crystal	space group	system	theory	remark	result
Cu	Fm-3m	cleavage through a sheet of Al on Cu sites in the (111) plane, 4.52 Al per nm² or 1 per 4 primitive cells of the plane, neutral cell, cut between atomic planes 2.06 Å apart	r²SCAN+rVV10 on r²SCAN geometries	not checked against measurements	change in rigid work of separation per Al atom relative to the pure crystal -0.26 eV; σ_max of the rigid traction–separation curve (estimated at the r²SCAN peak position) 23.3 GPa; relative change in cohesive strength vs. the pure crystal (estimated at the r2SCAN peak-stress separation) -3.0 %
adsorbed AlH₂(N(CH₃)₃) on CoAl(110) with Al/Co termination	-	-	rev-vdW-DF2	-	nearest-neighbour Al_ads–Co_surf distance 2.23 Å; shortest bond from adsorbate Al to surface Al 2.68 Å; nearest-neighbour H_ads–Co_surf distance 1.55 Å; aluminum–nitrogen bond length in the adsorbate 2.00 Å; carbon–nitrogen bond length in the adsorbate 1.49 Å; maximum Al–H bond distance in the adsorbate 1.95 Å
gaseous Co(acac)⁺	-	quartet, cation of: (acetylacetonato)cobalt	ωB97M-V//ωB97X-D3(BJ)	-	relative electronic energy of the doublet state (quartet = 0) 0.49 eV
gaseous RuCl2(CO)3⁻	-	doublet, anion of: tricarbonyldichlororuthenium	ωB97X-D3(BJ)	-	stockholder (Hirshfeld) charge on Ru 0.24 e; Hirshfeld net atomic charge on each chlorine -0.43 e; Hirshfeld q_min(CO ligand) -0.13 e; maximum Hirshfeld ligand charge q_max(CO) -0.10 e; spin population (Hirshfeld) of the ruthenium atom 0.63; Hirshfeld spin population per Cl atom 0.05
amorphous Si3N4 with 4.3 NH2 and 4.3 NH per nm²	-	reaction N-H* + MoCl5 → N-MoCl4* + HCl at a full inhibitor layer of acetic acid (bound by AcOH + NH2* → C2H3O2* + NH3; 4.3 per nm²), less one molecule per cell,, 1.16 nm² cell, gas at 10 Pa	transition-state theory on HSE06-D3(BJ)//r²SCAN+rVV10	not checked against measurements; a higher saddle may lie on the way; from a constrained structure, not a true saddle; its edge-sharing tetrahedra may be unusually reactive; one patch of a glass that a learned potential made; the by-product is still bonded; the slab has a lower form; with estimated vibrations	common logarithm of the net per-site reaction rate in s⁻¹ at 250 °C, competition from other reactions ignored 4.1; common logarithm of the net per-site reaction rate in s⁻¹ at 400 °C, competition from other reactions ignored 4.1; common logarithm of the net per-site reaction rate in s⁻¹ at 550 °C, competition from other reactions ignored 3.9
Cu(H₂O)₄+ + C₂H₂N₃- = Cu(C₂H₃N₃)(OH) + 3 H₂O (in aqueous solution)	-	ligand, in any protonation state: 1,2,4-triazole	ωB97M-V/C-PCM//B3LYP-D4 with no outer waters	the same calculation in ωB97M-V/SMD missed its lab check	log stability constant (log₁₀ K) at 25 °C 11.7
bare Rh(111) slab	-	surface Rh atom (bonded to 9 Rh, and to 2 C of the adsorbate; 0.2 Å above the adsorbate-free surface's top heavy atom) beside intact adsorbed C2H4, adsorbate coverage of 1.01 per nm²	r²SCAN+rVV10	-	minimum bond distance r_min(Rh–Rh) 2.71 Å; longest Rh–Rh bond length 2.82 Å; closest Rh–C contact distance to the adsorbate 2.14 Å; longest surface–adsorbate Rh–C bond 2.15 Å
Ge wet-etch step modeled by Ge-Ge cleavage of the Ge(GeH₃)F₂-GeH₃ cluster with F⁻(aq)	-	extra explicit waters: 3, etchant: 1 M, mechanism: associative	PBE0-D3(BJ)/SMD//B3LYP-D4	this method missed its lab check	Gibbs free energy of the fourth transition state (H transfer) relative to the separated reactants at 25 °C 116.4 kJ/mol; relative Gibbs energy of the post-reaction complex (25 °C, separated reactants as zero) 8.1 kJ/mol
a-TiO₂ slab with 4.1 surface OH per nm²	-	reaction [C5H7O2]* + Hf(NMe2)4 → NMe2* + [C5H7O2]Hf(NMe2)3* (Hf(NMe2)4 = tetrakis(dimethylamido)hafnium) at a full inhibitor layer of acetylacetone (enol) (bound by Hacac + OH* → C5H7O2* + H2O; 2.0 per nm²), less one molecule per cell,, 1.46 nm² surface unit cell	rev-vdW-DF2//r²SCAN+rVV10	not checked against measurements; from a constrained structure, not a true saddle; one patch of a glass that a learned potential made	ΔETS (vs. separated reactants) -0.02 eV; surface reaction barrier starting from the adsorbed state 1.46 eV
otherwise clean Si(001)-2×1 with one P atom substituted at the nearest equivalent top-layer site that is not bonded to the site	-	reaction SiH2* → SiH* + H* (decomposition of an adsorbed fragment; the group's H moves to a surface Si atom that is bonded to its site) bridging neighbouring atoms of two dimers in one row (Si and Si), surface cell area 2.36 nm²	HSE06-D3(BJ)//r²SCAN+rVV10	r2SCAN+rVV10 missed its lab check on barriers; a structure isn't fully relaxed	reverse barrier 1.01 eV
aqueous cleavage of the Ge-H bond of GeH(GeH3)2-H (a cluster model of germanium) by water (helped by F⁻)	-	explicit solvation by 3 extra waters, 1 molar etchant, direct channel, not via an adduct	ωB97M-V/SMD//B3LYP-D4	this method missed its lab check	reactant-complex free energy at 25 °C, referenced to the free reactants 25.7 kJ/mol; Gibbs energy of activation Δ‡G from separated reactants (germanium–oxygen bond formation, germanium–hydrogen bond cleavage and hydrogen transfer, T = 25 °C) 160.8 kJ/mol; relative Gibbs energy of the post-reaction complex (25 °C, separated reactants as zero) 30.0 kJ/mol
the gas-phase reaction GaCl2(NSi2H6) → GaCl2 + NSi2H6	-	NSi2H6: disilylamido	a collision-limit estimate on r²SCAN-D4//PBE0-D3(BJ)	not checked against measurements	upper limit of log10 k∞ (k∞ in s⁻¹) at 200 °C -19.3; upper limit of log10 k∞ (k∞ in s⁻¹) at 300 °C -12.5; upper limit of log10 k∞ (k∞ in s⁻¹) at 400 °C -7.8
non-crystalline InGaZnO₄	-	Ga atom (bonded to 4 O; 3.89 Å from the defect) at an O vacancy holding one H (charge -1; as H on metal; the missing O was bonded to 2 Ga and 1 Zn; nearest metals In at 2.0 Å, In at 2.1 Å, In at 2.4 Å, Ga at 2.8 Å and Ga at 3.5 Å)	DFT-r2SCAN	such values missed their lab check; a learned potential made the glass; it may ionize in a larger cell; metals trap two of the electrons, and in HSE06 such forms are almost never as stable as charge +1	quadrupole interaction constant C_Q of the ⁷¹Ga nucleus -25.9 MHz; electric field gradient asymmetry parameter 0.11
ScF₃(100) (6-fold coordinated site)	-	reaction Sc* + F* + Sn(acac)2(g) → Sc(acac)* + SnF(acac)(g) at a top Sc atom (originally bonded to 6 F), surface unit cell of 1.62 nm²	rev-vdW-DF2//r²SCAN+rVV10	not checked against measurements	reaction energy ΔE for taking up the ligand -0.99 eV
a free-standing (-111) film of 8 cation layers cut from monoclinic (P21/c) Hf0.5Zr0.5O2	-	Hf and Zr in alternate planes, with 4 × (O replaced by 2 F) on each face per 44 Å² cell	r²SCAN+rVV10	not checked against measurements	average bond length of 3-fold coordinated O at the surface with the lower vacuum level 2.06 Å; average Bader charge QB of oxygen with 3 neighbouring cations at the face where the vacuum level is lower -1.25 e; average bond length of 4-fold coordinated O at the surface with the lower vacuum level 2.20 Å; average Bader charge QB of oxygen with 4 neighbouring cations at the face where the vacuum level is lower -1.33 e
gas-phase dissociation Htfac⁻ → CF3C(OH)CHC(O)CH2 + H⁻	-	parent molecule: trifluoroacetylacetone (enol)	ωB97M-V//ωB97X-D3(BJ)	not checked against measurements	fragmentation energy at 0 K 4.09 eV
hydroxylated α-quartz SiO₂(0001) (9.7 geminal silanols/nm²) after adsorption of 4.2 HF/nm²	-	surface unit cell of 1.44 nm²	r²SCAN+rVV10	a rebuilt layer, which a real surface needn't reach	q_F from Bader charge analysis, averaged over added F with 1 Si in the first coordination shell -0.87 e; average F–Si distance for added F with 1 bonded Si neighbours 1.586 Å
La-doped wurtzite AlN with La on 33.3% of cation sites	-	(0001) film, -1% biaxial strain, one Al₃₂La₁₆N₄₈ SQS	r²SCAN+rVV10	not checked against measurements	vL along c at constant D 7.12 km s⁻¹
Si-N bond breaking by H2O, with assistance from H₃PO₄, in the water-solvated Si(NH₂)₃-NHCH₃ cluster model of SiCN	-	extra explicit waters: 3, etchant: 1 M, mechanism: associative	ωB97M-V/SMD//B3LYP-D4	this method missed its lab check	ΔE_elec of the product complex vs. separated reactants -235.9 kJ/mol
amorphous oxide with a metal composition of In:Ga:Zn = 1:1:4	-	O atom (bonded to 1 Ga and 3 Zn; 3.01 Å from the defect) at an O vacancy holding one H (charge +1; as H on metal; the missing O was bonded to 4 Zn; nearest metals Zn at 2.1 Å, Zn at 2.3 Å, Zn at 2.4 Å, Zn at 2.6 Å and Zn at 3.3 Å)	DFT-r2SCAN	not checked against measurements; a learned potential made the glass; includes a lasting rearrangement of the glass; without the cell's charged background, about 0.2 eV higher per unit of positive charge; with the core hole its sign may differ	initial-state chemical shift of the O 1s binding energy from its mean in the defect-free film 0.43 eV; O 1s binding energy shift without final-state effects, relative to the same atom in the absence of the defect 0.44 eV
H diffusion along the coincidence interface of Rh(111) with N-terminated TiN(111)	-	matched at 16:13 surface cells, rotated by 13.9°, TiN strained by -0.4% and -0.4%	DFT-r2SCAN	this method missed its lab check; an idealized interface	E_segr vs the solute in its ground-state site in bulk Rh (<0 = bound) -0.03 eV
initially bare Ir(111), after adsorbing 7.9 N per nm²	-	0.76 nm² cell	r²SCAN+rVV10	-	mean Bader charge (added N bonded to 3 Ir, in an hcp hollow) -0.71 e; mean N-Ir bond length (added N bonded to 3 Ir, in an hcp hollow) 1.958 Å
gas-phase dissociation Zn(OH)(acac)⁺ → Zn(acac) + OH⁺	-	acac: acetylacetonato	ωB97M-V//ωB97X-D3(BJ)	not checked against measurements	fragmentation energy at 0 K 8.61 eV
reaction Ti(CH3)(NH3)Cp2* → Ti(CH3)(NH2)Cp2* + H* on N/Ti-terminated TiN(100)	-	-	harmonic transition-state theory on rev-vdW-DF2	this method missed its lab check on barriers	log10 of the forward rate constant in s⁻¹ at 200 °C 7.9; log10 of the forward rate constant in s⁻¹ at 300 °C 8.7; log10 of the forward rate constant in s⁻¹ at 400 °C 9.3; log10 of the backward rate constant in site⁻¹ s⁻¹ at 300 °C and unit coverages 5.9
the gas-phase dissociation Si(NMe2)3(NEtMe) → Si(NMe2)3 + NEtMe	-	-	r²SCAN-D4//ωB97X-D3(BJ)	not checked against measurements	bond dissociation energy at 0 K 3.80 eV
Mo(110) (clean surface)	-	reaction [C8H17S]* + MoCl5 → Cl* + [C8H17S]MoCl4* at a full inhibitor layer of 1-octanethiol (bound by OctSH → C8H17S* + ½ H2; 5.9 per nm²), 1.54 nm² surface unit cell	optB88-vdW//r²SCAN+rVV10	not checked against measurements; the top may be a constrained point on the way into the layer	ΔETS (vs. separated reactants) 2.09 eV
TiAl₃ (titanium trialuminide)	No. 139	Ir substitutional on Ti	DFT-r2SCAN	not checked against measurements	heat of solution of iridium (references: bulk Ir and bulk Ti) 0.13 eV
the aqueous reaction HF + Si(OH)(OSiH3)3 → SiF(OSiH3)3 + H2O	-	undissociated molecules at 1 mol/L in pure water, no explicit solvent	LC-ωPBE-D3(BJ)/SMD//B3LYP-D4	checked against only a few measurements; the continuum hydrates HF too weakly	Gibbs free energy change for the reaction at 25 °C -30.3 kJ/mol
neutral S atom interacting with a neutral Y atom in vacuum	-	most stable electronic state found	scalar-relativistic r²SCAN	-	splitting between the two lowest-energy electron configurations found (R = 0.2 Å) 0.88 eV; splitting between the two lowest-energy electron configurations found (R = 0.25 Å) 0.85 eV; splitting between the two lowest-energy electron configurations found (R = 0.3 Å) 0.76 eV; splitting between the two lowest-energy electron configurations found (R = 0.35 Å) 0.76 eV; splitting between the two lowest-energy electron configurations found (R = 0.4 Å) 0.84 eV; splitting between the two lowest-energy electron configurations found (R = 0.7 Å) 0.68 eV
BN	F-43m	C on B's site, charge -1, C relaxed off the site, no free-carrier scattering, 1e20 defects/cm³, 300 K, relaxation-time approximation	HSE06 (partly with r²SCAN force constants) + T-matrix and Boltzmann transport	the same calculation in r2SCAN missed its lab check on dopants that give free carriers; the defect's scattering is probably a little low	ν at 50% cumulative κL 7.0 THz; phonon MFP Λ at κ_cum/κL = 50% 560 nm
an extra Cl atom in amorphous Ta2N	-	in one cell, at the highest saddle of the easiest endless path, with nearby atoms Ta 2.34, Ta 2.38, Ta 2.46, Ta 2.48, Ta 2.57, N 2.68, Ta 2.77, Ta 2.89 Å away	DFT-r2SCAN	a learned potential made the glass; no mode is imaginary here, as the unstable one also moves the host	Cl vib. freq. (lowest of 3, fixed host) 216 cm⁻¹; ν2 of Cl (fixed host, ν1 ≤ ν2 ≤ ν3) 330 cm⁻¹; Cl vibrational frequency (frozen host, highest of three modes) 422 cm⁻¹
Al(CH₃)₃* + RuCl₂(CO)₃* → Al(CH₃)₃Cl* + RuCl(CO)₃* on Ru(0001)	-	-	harmonic transition-state theory on RPBE//rev-vdW-DF2	only an estimate, as no saddle converged; further bonds break past the saddle	200 °C forward rate constant per site at unit coverages, log10(k/s⁻¹) 5.4; 300 °C forward rate constant per site at unit coverages, log10(k/s⁻¹) 6.6; 400 °C forward rate constant per site at unit coverages, log10(k/s⁻¹) 7.4